formula & space group & functional & result \\
\hline
ZnSeO4 & I-4 & r2SCAN & highest Γ-point phonon frequency without LO–TO splitting 866 cm^-1; dominant Raman peak position (120–400 cm⁻¹ window) 349 cm^-1; Raman efficiency of the most intense line between 120 and 400 cm⁻¹ 53.5 10⁻⁹ per cm and steradian; total Raman efficiency S$_{tot}$ in the 120–400 cm⁻¹ window without LO lines 87.3 10⁻⁹ per cm and steradian; peak area of the strongest Raman mode in the 120–400 cm⁻¹ region normalized to the area of the entire spectrum 12 % \\
TaH2 & Fm-3m & r2SCAN & highest Γ-point phonon frequency without LO–TO splitting 1312 cm^-1; frequency of the lowest-lying optical mode 1056 cm^-1; ν(H) with the other atoms fixed 1188 cm^-1 \\
LiNbSi2 & I4/mmm & r2SCAN & highest Γ-point phonon frequency without LO–TO splitting 532 cm^-1; frequency of the lowest-lying optical mode 165 cm^-1; root mean square phonon frequency ω$_{rms}$ 303 cm^-1 \\
AlOBr & Pca2$_1$, no. 29 & r2SCAN+rVV10 & highest Γ-point phonon frequency without LO–TO splitting 758 cm^-1; dominant Raman peak position (120–400 cm⁻¹ window) 168 cm^-1; Raman efficiency of the most intense line between 120 and 400 cm⁻¹ 146.1 10⁻⁹ per cm and steradian; total Raman efficiency S$_{tot}$ in the 120–400 cm⁻¹ window without LO lines 173.9 10⁻⁹ per cm and steradian; peak area of the strongest Raman mode in the 120–400 cm⁻¹ region normalized to the area of the entire spectrum 55 % \\
PdRb$_2$O$_2$ & I4/mmm, no. 139 & PBEsol & highest Γ-point phonon frequency without LO–TO splitting 710 cm^-1; position of the strongest IR band 710 cm^-1; strength of the most intense infrared absorption line normalised to the summed strength of all lines 62 %; maximum IR mode intensity 599 km/mol per formula unit; total integrated infrared absorption intensity per unit volume 8.32 km/mol per Å³ \\
CoLiK$_2$H$_6$ & P$\bar{3}$m1, no. 164 & r2SCAN & highest Γ-point phonon frequency without LO–TO splitting 1755 cm^-1; position of the strongest IR band 1538 cm^-1; strength of the most intense infrared absorption line normalised to the summed strength of all lines 52 %; maximum IR mode intensity 3763 km/mol per formula unit; total integrated infrared absorption intensity per unit volume 57.54 km/mol per Å³ \\
AlAg$_2$BS$_4$ & P222$_1$, no. 17 & r2SCAN & highest Γ-point phonon frequency without LO–TO splitting 661 cm^-1; position of the strongest IR band 457 cm^-1; strength of the most intense infrared absorption line normalised to the summed strength of all lines 19 %; maximum IR mode intensity 628 km/mol per formula unit; total integrated infrared absorption intensity per unit volume 22.28 km/mol per Å³ \\
WTa$_2$H$_2$ & I4/mmm, no. 139 & r2SCAN & highest Γ-point phonon frequency without LO–TO splitting 1272 cm^-1; frequency of the lowest-lying optical mode 124 cm^-1; ν(H) with the other atoms fixed 1194 cm^-1 \\
CoP$_2$ & Pa$\bar{3}$, no. 205 & r2SCAN & highest Γ-point phonon frequency without LO–TO splitting 440 cm^-1; frequency of the lowest-lying optical mode -63 cm^-1 \\
CsAlS2 & C2/c & r2SCAN & highest Γ-point phonon frequency without LO–TO splitting 526 cm^-1; dominant Raman peak position (120–400 cm⁻¹ window) 367 cm^-1; Raman efficiency of the most intense line between 120 and 400 cm⁻¹ 182.2 10⁻⁹ per cm and steradian; total Raman efficiency S$_{tot}$ in the 120–400 cm⁻¹ window without LO lines 358.6 10⁻⁹ per cm and steradian; peak area of the strongest Raman mode in the 120–400 cm⁻¹ region normalized to the area of the entire spectrum 43 % \\
Cs$_2$N$_3$OH & Pnma, no. 62 & r2SCAN & highest Γ-point phonon frequency without LO–TO splitting 3794 cm^-1; dominant Raman peak position (120–400 cm⁻¹ window) 156 cm^-1; Raman efficiency of the most intense line between 120 and 400 cm⁻¹ 131.7 10⁻⁹ per cm and steradian; total Raman efficiency S$_{tot}$ in the 120–400 cm⁻¹ window without LO lines 384.0 10⁻⁹ per cm and steradian; peak area of the strongest Raman mode in the 120–400 cm⁻¹ region normalized to the area of the entire spectrum 19 % \\
Au$_2$LaSi$_2$ & I4/mmm, no. 139 & r2SCAN & highest Γ-point phonon frequency without LO–TO splitting 416 cm^-1; frequency of the lowest-lying optical mode 56 cm^-1; vibrational frequency of lanthanum moving in phase with its own copies 101 cm^-1 \\